Calculated properties

Compound  Space group  Case  Functional  Remark  CBM effective mass [m₀]
Mg2VBr6  C2/m  sheet, 1 layer  r2SCAN+D3(BJ)  doubtful: differences from other cells or methods may come from unequal k-meshes, smearings or other settings  1.84
Sn4PtS3Se7  Cm  -  HISS  doubtful: differences from other cells or methods may come from unequal k-meshes, smearings or other settings  0.59
orthorhombic Cs4Ca2Cl4I3Br  #38  -  HSE06  -  0.35
BaAl4O7  P63/m  -  HISS  -  0.52
monoclinic IrBr3  #12  -  HSE06  -  0.98
tetragonal CaTiO3  I4/mcm  -  PBEsol  doubtful  0.75
monoclinic YInGaN3  #4  -  PBEsol  -  0.33
rhombohedral Sb2SSe2  #160  two-dimensional structure, 2 layers  HSE06+D3  -  0.13
triclinic Sc4Ga2AlBN8  #1  -  r2SCAN  -  1.15
monoclinic Sr2Mg3CdSb2Bi2  #8  -  AM05  -  0.07
triclinic TlAsS2  #2  two-dimensional structure, 1 layer  SG4  -  0.84
monoclinic Hg2SeS  #11  -  PBEsol+D3  -  0.35